DFT results

## hexagonal MgAl2SiC3 (space group P63mc)
r²SCAN results
ΔH_f: -0.15 eV per atom

## WAl12 (space group Im-3)
r²SCAN results
ΔH_f: -0.07 eV per atom

## triclinic Li4WO5 (space group P-1)
r²SCAN+U results
cell volume per atom: 8.9 A^3/atom

## orthorhombic NaNbN2 (space group Pna21)
r²SCAN results
cell volume per atom: 15.5 A^3/atom